Simulation summary

cubic Hf₂C (hafnium carbide) (space group No. 227), Nb replacing Hf (Nb_{Hf}), substitution level 1/32
functional: PBEsol
near-Fermi-level density of states (DOS, window half-width ≈ 0.4 eV): 0.409 states/eV per atom